alpha-aluminum(III) oxide in R-3c, rhombohedral, Gd_Al defect, neutral by DFT (PBEsol) → Gd–O distance to the 3 nearest O neighbors 2.07 Å, longitudinal force constant Φ_L(Gd–O) for the 3 O atoms nearest to Gd 15.9 eV/Å², d(Gd–O) for the 4th–6th nearest O atoms 2.34 Å, bond-stretching force constant k between Gd and its 4th through 6th closest O atoms 3.0 eV/Å²
MgO in Fm-3m, Gd on Mg's site, charge +1 by r2SCAN meta-GGA → Gd–O distance to the 6 nearest O neighbors 2.21 Å, longitudinal force constant Φ_L(Gd–O) for the 6 O atoms nearest to Gd 7.2 eV/Å²